Relaxed structures from a DFT study of interstitial N at the threading mixed (a+c) dislocation in AlN (P63mc)

They can include metastable forms and reference structures, such as a clean host or a free molecule. Learned potentials proposed many of the starting structures, and made any amorphous part.

The defect in the dipole's cell (Al336N337, net moment 1 μB), relaxed in r2SCAN:
673
Lattice="18.421 -18.8895 1.8583 18.7425 18.8895 -2.6399 0 0 9.9566" pbc="T T T"
N 22.891 11.657 -1.542
N 16.701 11.754 -1.474
Al 27.483 7.245 -1.391
N 19.827 11.703 -1.422
Al 25.935 9.856 -1.261
N 21.567 14.378 -1.274
N 15.38 14.522 -1.287
Al 13.486 9.948 -1.174
N 18.499 14.427 -1.237
Al 24.438 7.205 -1.073
Al 26.075 4.572 -1.034
Al 15.109 7.208 -1.009
Al 22.875 9.871 -0.996
Al 24.46 12.521 -1.014
N 20.409 17.105 -0.963
Al 18.26 7.218 -0.888
Al 21.37 7.202 -0.909
Al 16.651 9.924 -0.948
Al 19.786 9.898 -0.89
Al 15.132 12.651 -0.928
N 17.342 17.181 -0.943
Al 27.904 2.017 -0.8
Al 16.837 4.519 -0.802
Al 19.962 4.521 -0.771
Al 23.043 4.518 -0.84
Al 18.302 12.607 -0.789
Al 21.407 12.571 -0.818
Al 34.505 1.06 -0.654
Al 31.367 1.276 -0.699
Al 24.851 1.845 -0.676
Al 18.683 1.824 -0.581
Al 21.771 1.821 -0.604
Al 20.095 15.293 -0.563
Al 17.037 15.366 -0.561
Al 29.577 -0.528 -0.509
Al 23.584 -0.878 -0.39
Al 26.657 -0.814 -0.402
Al 18.941 18.033 -0.256
N 31.93 4.744 -0.246
Al 9.442 0.453 -0.069
Al 33.426 3.734 -0.078
N 7.096 4.411 -0.016
Al 28.588 -3.491 0.061
Al 6.555 0.778 0.058
Al 3.5 0.873 0.068
Al 13.176 -3.678 0.238
N 8.832 7.09 0.292
Al 5.431 3.538 0.39
N 28.978 4.668 0.361
N 10.398 9.9 0.432
Al 30.303 -6.138 0.464
N 10.374 4.266 0.473
N 27.44 7.256 0.492
N 8.714 -4.667 0.637
Al 8.621 3.429 0.6
N 11.964 7.112 0.64
N 25.895 9.883 0.624
Al 11.762 -6.369 0.715
Al 30.573 3.931 0.717
Al 7.192 6.202 0.695
N 13.514 9.948 0.745
N 7.167 -7.276 0.797
N 26.062 4.555 0.847
N 24.417 7.209 0.814
Al 29.022 6.415 0.924
N 15.125 7.197 0.905
N 22.849 9.889 0.897
N 24.408 12.562 0.874
Al 10.25 -9.016 0.987
Al 10.269 -3.877 1.003
N 13.68 4.412 0.958
Al 10.361 6.119 1.032
N 18.27 7.212 1.016
N 21.368 7.202 0.987
N 16.662 9.928 0.961
N 19.777 9.91 1.01
N 15.156 12.667 0.971
N 32.737 -1.484 1.057
N 27.942 1.956 1.088
N 16.857 4.499 1.106
N 19.979 4.508 1.13
N 23.052 4.506 1.053
Al 27.47 9.01 1.056
N 18.28 12.63 1.117
N 21.37 12.6 1.08
Al 8.739 -6.415 1.209
N 5.822 -4.577 1.172
N 31.424 1.395 1.205
N 24.876 1.819 1.223
Al 11.933 8.967 1.174
Al 32.484 -3.283 1.275
N 29.577 -0.559 1.347
N 34.523 1.094 1.254
N 12.503 1.612 1.328
N 15.608 1.766 1.312
N 18.704 1.805 1.322
N 21.794 1.803 1.296
Al 25.988 6.342 1.321
Al 13.508 11.782 1.329
N 20.026 15.327 1.338
N 16.938 15.383 1.333
Al 27.644 3.749 1.405
Al 13.556 6.258 1.409
Al 15.071 9.024 1.449
Al 24.409 8.982 1.379
N 7.797 -1.97 1.503
N 20.525 -0.904 1.529
N 23.608 -0.901 1.51
N 26.679 -0.848 1.494
Al 12.163 3.439 1.538
Al 22.933 6.304 1.549
Al 22.908 11.652 1.547
N 4.735 -1.835 1.611
N 11.321 -1.329 1.636
N 14.353 -0.991 1.636
N 17.44 -0.913 1.568
Al 24.627 3.631 1.645
Al 16.715 6.318 1.593
Al 19.842 6.313 1.635
Al 18.221 9.014 1.582
Al 21.332 8.991 1.558
Al 16.692 11.72 1.601
N 18.881 18.067 1.641
N 22.327 -14.385 1.712
N 19.218 -14.324 1.731
Al 7.383 -3.75 1.733
N 22.335 -3.615 1.725
Al 34.365 -0.706 1.666
Al 15.324 3.585 1.714
Al 19.826 11.69 1.657
Al 15.33 14.431 1.711
N 19.24 -3.607 1.752
N 25.463 -3.595 1.781
Al 31.327 -0.448 1.779
N 9.415 0.485 1.793
Al 18.455 3.617 1.774
Al 21.556 3.612 1.753
N 33.406 3.8 1.79
Al 18.461 14.4 1.85
Al 21.548 14.357 1.812
N 16.166 -14.25 1.894
N 20.935 -11.68 1.873
N 24.078 -11.739 1.925
N 22.545 -9.018 1.928
N 20.934 -6.312 1.871
N 24.055 -6.323 1.899
N 16.171 -3.627 1.866
N 6.563 0.819 1.948
Al 23.378 0.919 1.934
Al 26.485 0.995 1.865
Al 29.566 1.4 1.893
Al 18.845 -17.956 1.953
N 17.841 -11.631 1.98
N 19.43 -8.983 1.96
N 25.686 -9.036 2.04
N 17.841 -6.297 1.963
Al 4.401 -3.644 1.988
N 28.667 -3.496 1.978
Al 14.129 0.837 2.01
N 3.517 0.901 1.968
Al 17.2 0.902 1.989
Al 20.285 0.91 1.972
Al 33.039 2.032 2.029
N 16.347 -8.962 2.138
N 27.2 -6.275 2.055
N 13.15 -3.754 2.105
Al 20.38 17.082 2.116
Al 20.735 -15.288 2.218
N 14.776 -6.332 2.19
Al 19.018 -1.796 2.206
Al 22.101 -1.797 2.177
Al 25.196 -1.762 2.181
Al 28.304 -1.636 2.182
Al 11.174 0.523 2.179
Al 17.32 17.151 2.152
Al 17.674 -15.23 2.302
N 14.782 -11.575 2.259
Al 15.948 -1.819 2.284
Al 9.491 -1.492 2.339
Al 6.351 -1.017 2.285
Al 3.258 -0.918 2.345
N 5.454 3.573 2.297
Al 22.472 -12.616 2.424
N 30.388 -6.14 2.405
Al 20.806 -4.502 2.372
Al 23.918 -4.5 2.384
Al 12.901 -1.965 2.398
Al 19.375 -12.569 2.456
Al 20.979 -9.898 2.511
Al 24.096 -9.935 2.546
N 13.266 -8.96 2.461
Al 19.4 -7.192 2.524
Al 22.496 -7.211 2.485
Al 17.737 -4.498 2.454
Al 27.085 -4.431 2.504
N 8.639 3.437 2.493
N 30.437 3.675 2.489
Al 17.899 -9.867 2.624
Al 25.63 -7.205 2.575
N 11.711 -6.336 2.594
N 7.218 6.22 2.604
Al 16.32 -12.516 2.652
N 11.727 -11.583 2.688
Al 27.235 -9.959 2.731
Al 16.343 -7.19 2.698
Al 14.716 -4.545 2.657
Al 8.195 1.593 2.653
Al 5.115 1.745 2.661
Al 2.036 1.813 2.668
Al 28.777 -7.137 2.807
N 10.141 -3.655 2.773
Al 31.962 4.612 2.836
N 28.973 6.336 2.805
Al 14.844 -9.833 2.892
N 10.2 -8.989 2.868
N 27.426 8.972 2.939
Al 13.293 -7.199 3.019
Al 30.347 -4.31 2.954
Al 7.098 4.371 3.046
N 10.416 6.121 2.954
Al 13.313 -12.438 3.071
N 8.684 -6.359 3.088
Al 11.701 -4.549 3.107
N 32.21 -3.415 3.091
N 11.967 8.955 3.092
N 25.936 6.304 3.207
N 13.531 11.786 3.246
Al 11.786 -9.844 3.28
N 27.549 3.66 3.274
N 13.585 6.244 3.319
N 24.371 8.964 3.268
N 12.143 3.451 3.429
N 22.892 6.281 3.444
Al 8.8 7.075 3.351
N 15.089 9.023 3.361
N 22.888 11.658 3.437
Al 10.259 -7.245 3.459
N 34.303 -0.698 3.53
N 24.563 3.588 3.537
Al 29.144 4.576 3.506
N 16.711 6.306 3.499
N 19.817 6.298 3.535
N 18.217 9.017 3.486
N 21.311 8.987 3.454
Al 10.359 9.885 3.488
N 16.697 11.745 3.513
N 7.28 -3.663 3.6
N 31.333 -0.475 3.63
N 15.303 3.565 3.62
Al 10.415 4.29 3.557
Al 27.501 7.219 3.587
N 19.822 11.708 3.557
N 15.266 14.472 3.611
N 18.421 3.593 3.678
N 21.509 3.582 3.652
Al 11.944 7.119 3.7
Al 25.94 9.847 3.717
N 18.447 14.436 3.75
N 21.55 14.382 3.706
Al 8.833 -4.625 3.755
N 23.324 0.878 3.835
N 26.417 0.938 3.769
N 29.482 1.26 3.755
Al 13.488 9.939 3.809
N 18.862 -17.929 3.857
Al 7.217 -7.259 3.896
N 4.326 -3.597 3.88
N 14.102 0.803 3.905
N 17.163 0.869 3.888
N 20.24 0.877 3.873
N 33.03 2.07 3.898
Al 26.089 4.568 3.945
Al 24.444 7.202 3.906
Al 32.711 -1.524 3.997
Al 13.656 4.453 4.019
Al 15.109 7.205 3.97
Al 16.65 9.92 4.032
Al 22.876 9.871 3.983
Al 24.46 12.519 3.964
Al 15.124 12.648 4.046
N 20.386 17.109 4.016
N 17.294 17.178 4.048
N 20.752 -15.261 4.121
N 18.976 -1.83 4.105
N 22.062 -1.831 4.077
N 25.161 -1.806 4.083
N 28.267 -1.703 4.082
N 11.154 0.554 4.054
Al 23.047 4.518 4.138
Al 18.261 7.217 4.091
Al 21.372 7.203 4.069
Al 19.785 9.9 4.087
N 17.68 -15.199 4.197
N 15.905 -1.858 4.179
N 9.429 -1.38 4.24
N 6.289 -0.962 4.187
N 3.198 -0.873 4.244
Al 27.885 2.006 4.213
Al 16.837 4.518 4.176
Al 19.964 4.521 4.208
Al 18.292 12.61 4.191
Al 21.403 12.573 4.162
N 22.483 -12.593 4.326
Al 5.834 -4.599 4.271
N 17.692 -4.527 4.347
N 20.773 -4.526 4.271
N 23.893 -4.526 4.288
N 12.88 -2.02 4.277
Al 31.35 1.341 4.264
Al 24.846 1.846 4.301
N 19.373 -12.548 4.352
N 20.971 -9.89 4.41
N 19.373 -7.202 4.42
N 22.484 -7.221 4.388
N 27.062 -4.47 4.412
Al 29.622 -0.518 4.444
Al 34.488 1.041 4.355
Al 12.503 1.677 4.399
Al 15.591 1.796 4.387
Al 18.682 1.823 4.398
Al 21.77 1.821 4.374
Al 20.065 15.296 4.413
Al 16.92 15.358 4.392
N 16.303 -12.494 4.538
N 17.876 -9.86 4.516
N 24.104 -9.931 4.453
N 25.632 -7.222 4.487
N 14.653 -4.581 4.541
N 8.143 1.658 4.543
Al 17.385 -16.999 4.587
N 27.258 -9.971 4.646
N 16.297 -7.206 4.587
Al 7.743 -2.044 4.603
Al 17.422 -0.89 4.645
Al 20.503 -0.885 4.605
Al 23.585 -0.878 4.587
Al 26.661 -0.807 4.569
N 5.072 1.79 4.56
N 1.989 1.852 4.567
N 28.794 -7.165 4.723
Al 4.702 -1.866 4.69
Al 11.291 -1.211 4.732
Al 14.339 -0.95 4.713
N 31.849 4.682 4.696
Al 18.904 18.028 4.721
Al 19.252 -14.356 4.817
Al 22.346 -14.414 4.788
N 14.799 -9.849 4.778
Al 19.223 -3.591 4.831
Al 22.309 -3.598 4.798
Al 25.42 -3.572 4.84
N 13.254 -12.489 4.943
N 13.234 -7.23 4.903
Al 20.922 -6.301 4.949
N 30.306 -4.322 4.85
Al 9.441 0.452 4.91
Al 33.399 3.741 4.896
Al 16.216 -14.29 4.99
Al 24.069 -11.752 4.994
Al 20.945 -11.693 4.952
Al 19.437 -8.982 5.042
Al 22.536 -9.017 5.003
Al 17.843 -6.288 5.047
Al 24.029 -6.311 4.972
N 11.615 -4.631 4.975
Al 16.169 -3.603 4.952
Al 28.564 -3.473 5.01
Al 6.553 0.779 5.037
Al 3.497 0.873 5.048
N 7.094 4.408 4.961
Al 17.87 -11.646 5.066
Al 25.66 -9.039 5.106
Al 27.157 -6.266 5.125
N 11.737 -9.877 5.162
Al 16.367 -8.968 5.229
Al 13.175 -3.68 5.217
N 10.2 -7.28 5.338
Al 14.794 -6.316 5.286
N 8.828 7.083 5.268
Al 14.824 -11.618 5.363
Al 30.305 -6.195 5.445
Al 5.429 3.537 5.368
N 29.055 4.561 5.371
N 10.383 9.876 5.401
N 10.374 4.265 5.451
N 27.457 7.223 5.463
Al 13.306 -8.981 5.556
N 8.712 -4.67 5.616
Al 32.016 -3.548 5.619
Al 8.62 3.428 5.578
N 11.964 7.111 5.618
N 25.902 9.871 5.601
Al 11.762 -6.373 5.694
Al 7.188 6.198 5.673
N 13.512 9.955 5.727
Al 11.789 -11.627 5.796
N 7.168 -7.281 5.777
N 32.671 -1.66 5.84
N 26.085 4.534 5.827
N 24.427 7.2 5.793
Al 30.625 3.692 5.85
N 13.68 4.412 5.936
Al 29.039 6.345 5.885
N 15.124 7.199 5.884
N 16.657 9.933 5.94
N 22.853 9.885 5.875
N 24.412 12.557 5.851
Al 10.255 -9.024 5.968
Al 10.267 -3.882 5.981
N 31.235 1.824 6.05
N 23.057 4.503 6.031
Al 10.36 6.116 6.01
N 18.27 7.214 5.995
N 21.37 7.201 5.965
Al 27.478 8.985 6.028
N 19.778 9.908 5.987
N 15.138 12.711 5.967
N 27.953 1.888 6.103
N 16.857 4.5 6.085
N 19.98 4.508 6.108
N 18.282 12.629 6.096
N 21.372 12.598 6.059
Al 8.74 -6.42 6.188
N 5.816 -4.577 6.151
N 24.873 1.813 6.202
Al 11.929 8.965 6.153
N 29.631 -0.651 6.33
N 34.432 1.067 6.253
N 12.502 1.612 6.307
N 15.607 1.766 6.29
N 18.703 1.805 6.3
N 21.792 1.802 6.274
Al 26.001 6.326 6.298
Al 13.481 11.8 6.314
N 20.038 15.329 6.312
N 16.962 15.382 6.305
Al 27.667 3.699 6.385
Al 13.556 6.258 6.387
Al 15.068 9.028 6.429
Al 24.414 8.976 6.356
N 17.338 -16.969 6.486
N 7.794 -1.971 6.481
N 17.438 -0.914 6.546
N 20.521 -0.904 6.506
N 23.6 -0.902 6.487
N 26.661 -0.856 6.467
Al 12.163 3.439 6.516
Al 22.937 6.302 6.526
Al 21.334 8.989 6.535
Al 22.911 11.648 6.525
N 4.726 -1.835 6.59
N 11.321 -1.329 6.615
N 14.352 -0.992 6.614
Al 34.218 -0.778 6.593
Al 24.633 3.626 6.622
Al 16.715 6.319 6.571
Al 19.843 6.314 6.613
Al 18.22 9.016 6.56
Al 16.686 11.728 6.575
Al 19.827 11.688 6.635
N 18.891 18.07 6.617
N 22.324 -14.387 6.691
N 19.212 -14.326 6.712
Al 7.38 -3.752 6.712
N 19.235 -3.608 6.73
N 22.322 -3.616 6.702
N 25.423 -3.601 6.748
Al 15.324 3.585 6.692
Al 21.558 3.612 6.73
N 20.929 -6.313 6.849
N 16.169 -3.628 6.844
N 9.413 0.484 6.772
Al 29.606 1.219 6.84
Al 18.455 3.618 6.752
N 33.384 3.833 6.775
Al 15.394 14.45 6.757
Al 18.48 14.401 6.812
Al 21.555 14.356 6.787
Al 18.841 -17.959 6.938
N 16.155 -14.25 6.874
N 20.932 -11.682 6.851
N 24.075 -11.743 6.903
N 19.427 -8.985 6.938
N 22.541 -9.021 6.906
N 17.838 -6.3 6.941
N 24.045 -6.327 6.878
N 28.523 -3.525 6.898
N 6.559 0.818 6.927
N 3.506 0.901 6.946
Al 23.374 0.918 6.913
Al 26.471 0.98 6.854
N 17.836 -11.633 6.957
N 25.679 -9.045 7.017
N 27.176 -6.291 7.037
Al 4.392 -3.644 6.966
Al 31.2 -1.296 6.972
Al 14.129 0.837 6.988
Al 17.199 0.902 6.967
Al 20.284 0.91 6.95
Al 32.935 2.061 6.983
N 16.34 -8.969 7.117
N 13.149 -3.755 7.083
Al 20.386 17.082 7.09
Al 17.331 17.157 7.103
Al 20.731 -15.288 7.198
N 14.765 -11.596 7.244
N 14.773 -6.335 7.169
Al 19.015 -1.797 7.185
Al 22.094 -1.798 7.155
Al 25.176 -1.77 7.158
Al 28.242 -1.669 7.154
Al 11.173 0.523 7.157
Al 17.663 -15.233 7.283
N 30.324 -6.22 7.343
Al 15.946 -1.819 7.262
Al 9.489 -1.493 7.317
Al 6.346 -1.018 7.263
Al 3.246 -0.919 7.322
N 5.451 3.572 7.275
Al 19.371 -12.57 7.434
Al 22.468 -12.617 7.402
N 13.26 -8.967 7.438
Al 17.734 -4.499 7.432
Al 20.798 -4.504 7.351
Al 23.894 -4.504 7.363
N 31.426 -3.213 7.429
Al 12.9 -1.965 7.376
Al 20.975 -9.9 7.489
Al 24.091 -9.94 7.525
Al 19.397 -7.194 7.503
Al 22.489 -7.215 7.465
Al 27.002 -4.448 7.488
N 8.636 3.436 7.47
Al 16.315 -12.519 7.634
Al 17.896 -9.869 7.603
Al 25.613 -7.219 7.557
N 11.709 -6.339 7.573
Al 14.715 -4.547 7.636
Al 8.193 1.592 7.631
Al 5.109 1.744 7.639
Al 2.021 1.811 7.645
N 30.44 3.821 7.646
N 7.217 6.218 7.582
N 11.721 -11.598 7.67
Al 27.226 -9.973 7.71
Al 16.34 -7.194 7.676
N 10.202 -8.997 7.847
Al 28.745 -7.184 7.799
Al 30.038 -4.41 7.83
N 10.141 -3.656 7.751
Al 31.974 4.697 7.848
N 28.944 6.393 7.765
Al 14.835 -9.845 7.869
N 10.416 6.12 7.933
N 27.417 8.988 7.913
Al 13.287 -12.496 8.034
Al 13.291 -7.205 7.997
Al 7.096 4.37 8.025
N 8.685 -6.363 8.066
Al 11.701 -4.551 8.086
N 11.967 8.954 8.07
N 27.532 3.663 8.248
N 25.932 6.307 8.187
N 24.369 8.965 8.246
N 13.529 11.803 8.231
Al 11.784 -9.859 8.262
N 32.473 -3.169 8.322
N 13.585 6.244 8.298
Al 8.799 7.074 8.331
N 15.089 9.027 8.34
Al 10.259 -7.252 8.437
N 12.143 3.451 8.407
N 22.89 6.28 8.421
N 21.311 8.985 8.432
N 34.307 -0.682 8.505
N 24.557 3.586 8.515
Al 10.415 4.291 8.536
Al 29.071 4.663 8.462
N 16.71 6.307 8.477
N 19.816 6.299 8.513
N 18.217 9.018 8.463
Al 10.36 9.884 8.473
N 7.283 -3.665 8.577
N 15.303 3.566 8.599
N 21.507 3.581 8.63
Al 8.835 -4.628 8.733
N 31.334 -0.55 8.66
N 29.517 1.245 8.732
N 18.42 3.593 8.656
Al 11.945 7.12 8.678
N 18.834 -17.932 8.838
N 23.326 0.878 8.814
N 26.426 0.934 8.753
Al 7.22 -7.268 8.872
N 4.332 -3.599 8.857
N 14.102 0.803 8.883
N 17.164 0.87 8.867
N 20.241 0.877 8.851
N 33.003 2.067 8.877
N 28.251 -1.721 9.048
N 11.154 0.555 9.032
Al 13.656 4.454 8.997
N 20.745 -15.263 9.099
N 18.976 -1.829 9.083
N 22.06 -1.831 9.056
N 25.156 -1.808 9.061
N 17.664 -15.207 9.174
Al 5.838 -4.602 9.247
N 15.906 -1.856 9.158
N 9.431 -1.381 9.218
Al 32.785 -1.441 9.17
N 6.292 -0.963 9.165
N 3.203 -0.874 9.221
N 19.372 -12.551 9.329
N 22.481 -12.595 9.304
N 17.693 -4.525 9.325
N 20.772 -4.526 9.25
N 23.89 -4.525 9.27
N 12.881 -2.019 9.255
N 20.972 -9.891 9.388
N 24.103 -9.932 9.432
N 19.374 -7.201 9.398
N 22.483 -7.221 9.368
N 27.043 -4.466 9.406
Al 12.504 1.677 9.377
Al 15.592 1.796 9.365
N 16.306 -12.487 9.519
N 17.878 -9.858 9.494
N 25.63 -7.225 9.468
N 14.654 -4.579 9.519
N 8.143 1.658 9.521
N 5.074 1.791 9.537
N 1.993 1.853 9.543
Al 17.339 -17.013 9.554
N 27.257 -9.977 9.627
N 16.3 -7.2 9.564
Al 7.745 -2.045 9.581
Al 17.423 -0.889 9.624
Al 20.503 -0.885 9.584
N 28.789 -7.189 9.715
N 30.167 -4.415 9.698
Al 4.706 -1.867 9.667
Al 11.292 -1.21 9.71
Al 14.339 -0.949 9.69
Al 19.243 -14.36 9.792
Al 22.343 -14.415 9.765
N 14.804 -9.831 9.753
Al 19.224 -3.589 9.81
Al 22.308 -3.597 9.779
Al 25.417 -3.57 9.831
N 13.261 -12.441 9.912
Al 20.945 -11.694 9.93
N 13.235 -7.223 9.88
Al 20.923 -6.3 9.928
Al 16.17 -3.601 9.93
Al 16.21 -14.285 9.966
Al 24.069 -11.753 9.973
Al 17.873 -11.644 10.045
Al 19.439 -8.981 10.02
Al 22.536 -9.018 9.982
Al 17.845 -6.285 10.025
Al 24.031 -6.311 9.951
N 11.616 -4.628 9.953
N 11.737 -9.859 10.142
Al 25.662 -9.04 10.086
Al 27.163 -6.267 10.102
Al 16.372 -8.96 10.205
Al 14.832 -11.594 10.33
N 10.199 -7.273 10.316
Al 14.796 -6.312 10.263
Al 13.308 -8.973 10.533
Al 11.78 -11.608 10.762
N 17.347 -16.959 11.45
